{"formula": "interstitial hydrogen near the GeO2/Ge(001) heterointerface", "case": "depth of 0.3 Å in amorphous GeO2 from interface 2, 1 O neighbor(s) in charge state +1, 1 O neighbor(s) in charge state -1", "xc": "TASK", "remark": "one site in one model; a metastable level in HSE06; the H stays a proton, with its electrons on the stack's own atoms; the same calculation in HSE06 missed its lab check", "(+1/0) charge transition level above the Ge VBM [eV]": 0.65}